Computed values

formula	space group	method	result
rhombohedral BBe3F16K4Li3	R3c, no. 161	GGA-PBEsol	calculated direct band gap 6.98 eV
tetragonal Br4I2SeTl2	I4/m, no. 87	r2SCAN+rVV10	density ρ 5.99 g/cc; energy above the lowest-energy combination of other phases 18 meV atom⁻¹; cohesive energy per atom 2.28 eV atom⁻¹